First-principles data

With DFT (r2SCAN), we obtain for LaPtGa2Ge in I4mm an ε<sub>2</sub>^inter(0.5 eV) of 25, an ε<sub>2</sub>^inter(0.75 eV) of 43, an ε<sub>2</sub>^inter(1 eV) of 45, an ε<sub>2</sub>^inter(1.25 eV) of 24, an ε<sub>2</sub>^inter(1.5 eV) of 26 and an ε<sub>2</sub>^inter(2 eV) of 24.
Calculations on BaMgZn in No. 12 with DFT (r2SCAN) yield an ε<sub>2</sub>^inter(0.5 eV) of 42, an ε<sub>2</sub>^inter(0.75 eV) of 30, an ε<sub>2</sub>^inter(1 eV) of 25, an ε<sub>2</sub>^inter(1.25 eV) of 22, an ε<sub>2</sub>^inter(1.5 eV) of 16 and an ε<sub>2</sub>^inter(2 eV) of 13.
With DFT (r2SCAN), we obtain for Ti<sub>2</sub>AuC in No. 166 an ε<sub>2</sub>^inter(3 eV) of 12 and an ε<sub>2</sub>^inter(5 eV) of 12.
Calculations on Pd2AgZn3 in P4/mmm with DFT (r2SCAN) yield an ε<sub>2</sub>^inter(3 eV) of 6.4 and an ε<sub>2</sub>^inter(5 eV) of 5.7.
Calculations on Ti<sub>3</sub>MoIr<sub>2</sub> in No. 65 with DFT (r2SCAN) yield an ε<sub>2</sub>^inter(0.5 eV) of 43, an ε<sub>2</sub>^inter(0.75 eV) of 31, an ε<sub>2</sub>^inter(1 eV) of 34, an ε<sub>2</sub>^inter(1.25 eV) of 40, an ε<sub>2</sub>^inter(1.5 eV) of 43 and an ε<sub>2</sub>^inter(2 eV) of 40.
Calculations on La<sub>2</sub>Au<sub>3</sub>Ge in No. 69 with DFT (r2SCAN) yield an ε<sub>2</sub>^inter(3 eV) of 7.2 and an ε<sub>2</sub>^inter(5 eV) of 8.2.
With DFT (r2SCAN), we obtain for BaSr<sub>6</sub>Mg<sub>6</sub> in No. 71 an ε<sub>2</sub>^inter(3 eV) of 3.8 and an ε<sub>2</sub>^inter(5 eV) of 1.9.
Calculations on Ca<sub>2</sub>LaGe<sub>4</sub> in No. 71 with DFT (r2SCAN) yield an ε<sub>2</sub>^inter(0.5 eV) of 29, an ε<sub>2</sub>^inter(0.75 eV) of 20, an ε<sub>2</sub>^inter(1 eV) of 24, an ε<sub>2</sub>^inter(1.25 eV) of 20, an ε<sub>2</sub>^inter(1.5 eV) of 13 and an ε<sub>2</sub>^inter(2 eV) of 8.0.
Calculations on YGaSi in No. 74 with DFT (r2SCAN) yield an ε<sub>2</sub>^inter(0.5 eV) of 55, an ε<sub>2</sub>^inter(0.75 eV) of 44, an ε<sub>2</sub>^inter(1 eV) of 39, an ε<sub>2</sub>^inter(1.25 eV) of 33, an ε<sub>2</sub>^inter(1.5 eV) of 31 and an ε<sub>2</sub>^inter(2 eV) of 20.
Calculations on CaMg<sub>8</sub>Zn<sub>4</sub> in No. 139 with DFT (r2SCAN) yield an ε<sub>2</sub>^inter(3 eV) of 6.6 and an ε<sub>2</sub>^inter(5 eV) of 1.7.
With DFT (r2SCAN), we obtain for Sc3Ni2Rh in P4/mmm an ε<sub>2</sub>^inter(0.5 eV) of 50, an ε<sub>2</sub>^inter(0.75 eV) of 50, an ε<sub>2</sub>^inter(1 eV) of 19, an ε<sub>2</sub>^inter(1.25 eV) of 13, an ε<sub>2</sub>^inter(1.5 eV) of 10 and an ε<sub>2</sub>^inter(2 eV) of 7.1.
Calculations on Pt4BiP in C2/m with DFT (r2SCAN) yield an ε<sub>2</sub>^inter(0.5 eV) of 67, an ε<sub>2</sub>^inter(0.75 eV) of 43, an ε<sub>2</sub>^inter(1 eV) of 39, an ε<sub>2</sub>^inter(1.25 eV) of 37, an ε<sub>2</sub>^inter(1.5 eV) of 32 and an ε<sub>2</sub>^inter(2 eV) of 22.
Calculations on ScZr<sub>2</sub>NiCu<sub>2</sub>Al<sub>3</sub> in No. 38 with DFT (r2SCAN) yield an ε<sub>2</sub>^inter(3 eV) of 13 and an ε<sub>2</sub>^inter(5 eV) of 8.9.
With DFT (r2SCAN), we obtain for Sr<sub>2</sub>Ni<sub>3</sub>CuSi<sub>2</sub> in No. 156 an ε<sub>2</sub>^inter(0.5 eV) of 34, an ε<sub>2</sub>^inter(0.75 eV) of 12, an ε<sub>2</sub>^inter(1 eV) of 8.3, an ε<sub>2</sub>^inter(1.25 eV) of 9.0, an ε<sub>2</sub>^inter(1.5 eV) of 13 and an ε<sub>2</sub>^inter(2 eV) of 9.4.
With DFT (r2SCAN), we obtain for Au<sub>4</sub>Sn in No. 12 an ε<sub>2</sub>^inter(0.5 eV) of 55, an ε<sub>2</sub>^inter(0.75 eV) of 63, an ε<sub>2</sub>^inter(1 eV) of 62, an ε<sub>2</sub>^inter(1.25 eV) of 47, an ε<sub>2</sub>^inter(1.5 eV) of 36 and an ε<sub>2</sub>^inter(2 eV) of 17.
With DFT (r2SCAN), we obtain for Hf2ZrIrAu2Al3 in Amm2 an ε<sub>2</sub>^inter(0.5 eV) of 34, an ε<sub>2</sub>^inter(0.75 eV) of 37, an ε<sub>2</sub>^inter(1 eV) of 29, an ε<sub>2</sub>^inter(1.25 eV) of 24, an ε<sub>2</sub>^inter(1.5 eV) of 28 and an ε<sub>2</sub>^inter(2 eV) of 18.
With DFT (r2SCAN), we obtain for LaRuZn<sub>4</sub> in No. 51 an ε<sub>2</sub>^inter(3 eV) of 13 and an ε<sub>2</sub>^inter(5 eV) of 7.5.
Calculations on Au<sub>3</sub>InSn in No. 11 with DFT (r2SCAN) yield an ε<sub>2</sub>^inter(0.5 eV) of 118, an ε<sub>2</sub>^inter(0.75 eV) of 81, an ε<sub>2</sub>^inter(1 eV) of 52, an ε<sub>2</sub>^inter(1.25 eV) of 37, an ε<sub>2</sub>^inter(1.5 eV) of 28 and an ε<sub>2</sub>^inter(2 eV) of 18.
With r²SCAN+U, we obtain for TiNbO<sub>4</sub> in No. 65 an ε<sub>2</sub>^inter(3 eV) of 0.01 and an ε<sub>2</sub>^inter(5 eV) of 7.8.
Calculations on Hf<sub>3</sub>Ir<sub>2</sub>Si<sub>3</sub> in No. 63 with DFT (r2SCAN) yield an ε<sub>2</sub>^inter(3 eV) of 16 and an ε<sub>2</sub>^inter(5 eV) of 11.
Calculations on BaPdAs in No. 187 with r²SCAN+rVV10 yield an ε<sub>2</sub>^inter(0.5 eV) of 1.2, an ε<sub>2</sub>^inter(0.75 eV) of 4.9, an ε<sub>2</sub>^inter(1 eV) of 29, an ε<sub>2</sub>^inter(1.25 eV) of 5.8, an ε<sub>2</sub>^inter(1.5 eV) of 2.3 and an ε<sub>2</sub>^inter(2 eV) of 14.
Calculations on Mg<sub>4</sub>Pd<sub>2</sub>Ga<sub>3</sub> in No. 12 with DFT (r2SCAN) yield an ε<sub>2</sub>^inter(0.5 eV) of 83, an ε<sub>2</sub>^inter(0.75 eV) of 64, an ε<sub>2</sub>^inter(1 eV) of 42, an ε<sub>2</sub>^inter(1.25 eV) of 31, an ε<sub>2</sub>^inter(1.5 eV) of 26 and an ε<sub>2</sub>^inter(2 eV) of 18.
Calculations on Sc<sub>4</sub>Pt<sub>2</sub>AgGa in No. 166 with DFT (r2SCAN) yield an ε<sub>2</sub>^inter(3 eV) of 8.1 and an ε<sub>2</sub>^inter(5 eV) of 11.
With DFT (r2SCAN), we obtain for Y<sub>3</sub>Pd<sub>4</sub>Si<sub>4</sub> in No. 71 an ε<sub>2</sub>^inter(3 eV) of 15 and an ε<sub>2</sub>^inter(5 eV) of 7.9.